First-principles data

1. NiMo<sub>17</sub>S<sub>36</sub> (space group Amm2, orthorhombic): HSE06+D3 (remark: the magnetic order is undecided) magnetic moment per atom 0.1 μB per atom
2. Lu2S3 (space group C2/m): r²SCAN+D4 magnetic moment per atom 0.0 μB per atom
3. Ta<sub>4</sub>Ni<sub>2</sub>Pt<sub>3</sub> (space group I4/mmm, tetragonal): r²SCAN magnetic moment per atom 0.0 μB per atom
4. KDySiO<sub>4</sub> (space group Pnma, orthorhombic): r²SCAN (remark: 4f moments left out) magnetic moment per atom 0.0 μB per atom